Computed values

1. film of body-centered tetragonal In(101) on tetragonal AlInAs$_2$(112) [zincblende (110)]: r2SCAN+rVV10 shortest distance across 2.70 Å, interface dipole -0.73 eV
2. WSi2 on Si(110), with segregated C: r²SCAN interface energy 1.75 J/m²
3. crystalline Hf$_3$YC$_4$/amorphous ZrO$_2$ stack, interfacial oxygen 2 nm⁻²: r2SCAN with HSE06 band edges (remark: a learned potential made the glass; doubtful) hole barrier 4.381 eV
4. cubic CdTe(110)/chalcopyrite AgInTe$_2$(110) interface: r2SCAN+rVV10 with dielectric-dependent hybrid r2SCAN band edges (remark: not checked against measurements) valence offset (film less substrate) -0.37 eV, conduction offset (film less substrate) 0.32 eV
5. film of trigonal CaCd$_2$P$_2$(10$\bar{1}$1) on monoclinic TiS$_3$(001): r2SCAN+rVV10 work of separation 0.46 J/m², shortest distance across 2.75 Å, interface dipole -0.79 eV
6. Ga$_2$AsSb(001) covered by Sb: r²SCAN interface energy 0.46 J/m²
7. film of fcc Al(111) on cubic RuAl(111): r2SCAN+rVV10 work of separation 5.21 J/m², shortest distance across 2.39 Å, contact potential -0.41 eV
8. film of NaTl-type LiGa(110) on cubic ScPtSb(110): r2SCAN+rVV10 (remark: this method failed a lab check: work of separation) work of separation 2.25 J/m²
9. film of fcc Pt(100) on rock-salt NdTe(100): r2SCAN+rVV10 work of separation 3.10 J/m², shortest distance across 2.60 Å, contact potential 2.74 eV
10. GaLu/amorphous ZrO$_2$ stack: r2SCAN with HSE06 band edges (remark: a learned potential made the glass; doubtful) hole barrier 4.329 eV
11. In0.75Ga0.25P/AlP0.3125Sb0.6875 on InP(001): HSE06 + spin-orbit coupling electron barrier from the first layer into the second 0.515 eV, hole barrier from the first layer into the second -0.503 eV, theoretical first layer's gap 1.337 eV, theoretical second layer's gap 1.349 eV
12. ZnO(10$\bar{1}$0) covered by NiAs$_2$: r²SCAN interface energy 1.52 J/m²
13. cubic Cs$_2$GeF$_6$(111)/cubic K$_2$Pt(111) interface: r2SCAN+rVV10 with HSE06 band edges valence offset (film less substrate) -6.66 eV, conduction offset (film less substrate) 0.31 eV
14. film of rhombohedral Al$_2$O$_3$(01$\bar{1}$2) on orthorhombic Cs$_2$P$_3$(001): r2SCAN+rVV10 work of separation 0.18 J/m², shortest distance across 3.26 Å, interface dipole 0.42 eV
15. amorphous Al2O3 on monolayer WS2: r2SCAN with hybrid band edges (remark: a learned potential made the glass; this method failed its lab check) electron barrier 1.828 eV, hole barrier 3.332 eV
16. Si(001)/Er$_3$Si$_5$(11$\bar{2}$1) heterointerface with N atoms occupying Si sites, areal density 1.69 × 10¹⁴ cm⁻²: HSE06 (remark: another sort of site lies lower; a lone dopant may differ; an idealized interface; the same calculation in r2SCAN failed its lab check) energy relative to the main interface site (in place of Si, in the interior of Si) 2.49 eV, energy relative to the main interface site (in place of Si, in the third atomic layer of Si) 1.52 eV, energy relative to the main interface site (in place of Si, in the first atomic layer of Er3Si5) 0.00 eV, energy relative to the main interface site (as an interstitial, in the interface) -0.99 eV, energy relative to the main interface site (in place of Si, in the interface) 0.00 eV, energy relative to the main interface site (in place of Si, in the interior of Er3Si5) 0.81 eV